Simulation summary

Task: estimate the r²SCAN result for Be3N2 (P63/mmc).
Answer: net magnetic moment 0.00 μB/atom

Q: What does r²SCAN give for RhRb3O3 (Cmcm)?
A: The largest atomic moment is 1.69 μB and the magnetisation is 0.29 T.

Q: What does r²SCAN give for InBa2BSe5 (Pmc21)?
A: The density is 4.83 g/cm³, the energy above competing phases is 16 meV/atom and the cohesive energy is 4.17 eV/atom.

Q: What does optB86b-vdW give for PbO (Pmn21)?
A: The density is 9.77 g/cm³ and the energy above competing phases is 20 meV/atom.
Measurements on PbO (phase not stated) find a density of 9.5 g/cm³ (293 K).